Computed values

At the r2SCAN meta-GGA level, Ba3Au2Al3 in Cmcm shows an absorption of a small sphere in water (400 to 700 nm) of 22 μm²/μm³ and an absorption of a small sphere in water (700 to 1350 nm) of 8.3 μm²/μm³. At the r2SCAN meta-GGA level, Hf4In2CN in P-3m1 shows an absorption of a small sphere in water (400 to 700 nm) of 14 μm²/μm³ and an absorption of a small sphere in water (700 to 1350 nm) of 5.1 μm²/μm³. According to r2SCAN meta-GGA, La<sub>3</sub>MgAl<sub>2</sub>O<sub>9</sub> in P-3m1, trigonal has an absorption of a small sphere in water (400 to 700 nm) of 0.98 μm²/μm³ and an absorption of a small sphere in water (700 to 1350 nm) of 12 μm²/μm³. At the r2SCAN meta-GGA level, RhPdZnIn in F-43m, cubic shows an absorption of a small sphere in water (400 to 700 nm) of 24 μm²/μm³ and an absorption of a small sphere in water (700 to 1350 nm) of 7.9 μm²/μm³. According to r2SCAN meta-GGA, LaPtZnGe<sub>2</sub> in P4/nmm, tetragonal has an absorption of a small sphere in water (400 to 700 nm) of 13 μm²/μm³ and an absorption of a small sphere in water (700 to 1350 nm) of 6.7 μm²/μm³. According to r2SCAN meta-GGA, Ta<sub>4</sub>InC<sub>2</sub>As in P-6m2, hexagonal has an absorption of a small sphere in water (400 to 700 nm) of 12 μm²/μm³ and an absorption of a small sphere in water (700 to 1350 nm) of 6.1 μm²/μm³. At the r2SCAN meta-GGA level, Ca<sub>2</sub>Pt<sub>6</sub>BP in Pmmn, orthorhombic shows an absorption of a small sphere in water (400 to 700 nm) of 19 μm²/μm³ and an absorption of a small sphere in water (700 to 1350 nm) of 5.7 μm²/μm³. At the r2SCAN meta-GGA level, BaPd2As2 in P4/nmm shows an absorption of a small sphere in water (400 to 700 nm) of 29 μm²/μm³ and an absorption of a small sphere in water (700 to 1350 nm) of 6.6 μm²/μm³. According to r2SCAN meta-GGA, WIr2Zn2 in Cmmm has an absorption of a small sphere in water (400 to 700 nm) of 10 μm²/μm³ and an absorption of a small sphere in water (700 to 1350 nm) of 4.7 μm²/μm³. According to r2SCAN meta-GGA, Zr5CuAl2 in Pbam has an absorption of a small sphere in water (400 to 700 nm) of 15 μm²/μm³ and an absorption of a small sphere in water (700 to 1350 nm) of 4.6 μm²/μm³. According to r2SCAN meta-GGA, CuAgZn<sub>2</sub> in P4/mmm, tetragonal has an absorption of a small sphere in water (400 to 700 nm) of 21 μm²/μm³ and an absorption of a small sphere in water (700 to 1350 nm) of 0.70 μm²/μm³. According to r2SCAN meta-GGA, Ru<sub>2</sub>ZrAl in P4/mmm, tetragonal has an absorption of a small sphere in water (400 to 700 nm) of 8.6 μm²/μm³ and an absorption of a small sphere in water (700 to 1350 nm) of 9.0 μm²/μm³. At the r2SCAN meta-GGA level, Sc<sub>5</sub>Sn<sub>3</sub> in P6<sub>3</sub>/mcm, hexagonal shows an absorption of a small sphere in water (400 to 700 nm) of 19 μm²/μm³ and an absorption of a small sphere in water (700 to 1350 nm) of 4.1 μm²/μm³. According to r2SCAN meta-GGA, LaTaGe3 in P63/mmc has an absorption of a small sphere in water (400 to 700 nm) of 9.5 μm²/μm³ and an absorption of a small sphere in water (700 to 1350 nm) of 4.6 μm²/μm³. According to r2SCAN meta-GGA, La5Rh2Ga5 in C2/m has an absorption of a small sphere in water (400 to 700 nm) of 19 μm²/μm³ and an absorption of a small sphere in water (700 to 1350 nm) of 5.2 μm²/μm³. At the r2SCAN meta-GGA level, Sr<sub>2</sub>Pt<sub>3</sub>AuZn<sub>4</sub> in P-4m2, tetragonal shows an absorption of a small sphere in water (400 to 700 nm) of 24 μm²/μm³ and an absorption of a small sphere in water (700 to 1350 nm) of 5.0 μm²/μm³. According to r2SCAN+rVV10, SrAu2Sb2 in P4/nmm has an absorption of a small sphere in water (400 to 700 nm) of 16 μm²/μm³ and an absorption of a small sphere in water (700 to 1350 nm) of 7.1 μm²/μm³. At the r2SCAN meta-GGA level, Nb<sub>6</sub>W<sub>2</sub>Mo in C2/m, monoclinic shows an absorption of a small sphere in water (400 to 700 nm) of 12 μm²/μm³ and an absorption of a small sphere in water (700 to 1350 nm) of 4.2 μm²/μm³. According to r2SCAN meta-GGA, Ba<sub>2</sub>Pt<sub>4</sub>Sn<sub>3</sub>Ge in P-4m2, tetragonal has an absorption of a small sphere in water (400 to 700 nm) of 29 μm²/μm³ and an absorption of a small sphere in water (700 to 1350 nm) of 5.2 μm²/μm³. According to r2SCAN+rVV10, Cs2Yb2SbP in P4mm has an absorption of a small sphere in water (400 to 700 nm) of 5.1 μm²/μm³ and an absorption of a small sphere in water (700 to 1350 nm) of 5.3 μm²/μm³. According to r2SCAN meta-GGA, ZrNi2Al3 in P6/mmm has an absorption of a small sphere in water (400 to 700 nm) of 15 μm²/μm³ and an absorption of a small sphere in water (700 to 1350 nm) of 6.0 μm²/μm³. According to r2SCAN meta-GGA, Sc3PdPt2In3 in P-62m has an absorption of a small sphere in water (400 to 700 nm) of 16 μm²/μm³ and an absorption of a small sphere in water (700 to 1350 nm) of 4.8 μm²/μm³. At the r2SCAN meta-GGA level, SrNiAgGe<sub>2</sub> in I-4m2, tetragonal shows an absorption of a small sphere in water (400 to 700 nm) of 18 μm²/μm³ and an absorption of a small sphere in water (700 to 1350 nm) of 11 μm²/μm³. At the r2SCAN meta-GGA level, Ni<sub>5</sub>AgZn<sub>6</sub> in Cmmm, orthorhombic shows an absorption of a small sphere in water (400 to 700 nm) of 23 μm²/μm³ and an absorption of a small sphere in water (700 to 1350 nm) of 5.4 μm²/μm³. At the r2SCAN meta-GGA level, WRh<sub>3</sub> in P6<sub>3</sub>/mmc, hexagonal shows an absorption of a small sphere in water (400 to 700 nm) of 5.2 μm²/μm³ and an absorption of a small sphere in water (700 to 1350 nm) of 2.6 μm²/μm³. According to r2SCAN meta-GGA, Mg<sub>14</sub>GaSi in P-6m2, hexagonal has an absorption of a small sphere in water (400 to 700 nm) of 5.7 μm²/μm³ and an absorption of a small sphere in water (700 to 1350 nm) of 1.6 μm²/μm³. According to r2SCAN meta-GGA, Pt6AuGa in P4/mmm has an absorption of a small sphere in water (400 to 700 nm) of 15 μm²/μm³ and an absorption of a small sphere in water (700 to 1350 nm) of 3.7 μm²/μm³. According to r2SCAN meta-GGA, TiB in Cmcm, orthorhombic has an absorption of a small sphere in water (400 to 700 nm) of 13 μm²/μm³ and an absorption of a small sphere in water (700 to 1350 nm) of 6.2 μm²/μm³. At the r2SCAN meta-GGA level, Mg<sub>3</sub>RhBi in Pm, monoclinic shows an absorption of a small sphere in water (400 to 700 nm) of 17 μm²/μm³ and an absorption of a small sphere in water (700 to 1350 nm) of 4.9 μm²/μm³. According to r2SCAN meta-GGA, Ca6Pd5Sn in Immm has an absorption of a small sphere in water (400 to 700 nm) of 42 μm²/μm³ and an absorption of a small sphere in water (700 to 1350 nm) of 4.4 μm²/μm³. According to r2SCAN meta-GGA, MgPdGa<sub>6</sub> in C2/m, monoclinic has an absorption of a small sphere in water (400 to 700 nm) of 7.4 μm²/μm³ and an absorption of a small sphere in water (700 to 1350 nm) of 2.1 μm²/μm³. At the r2SCAN meta-GGA level, ErV<sub>6</sub>Sn<sub>6</sub> in P6/mmm, hexagonal shows an absorption of a small sphere in water (400 to 700 nm) of 14 μm²/μm³ and an absorption of a small sphere in water (700 to 1350 nm) of 5.6 μm²/μm³.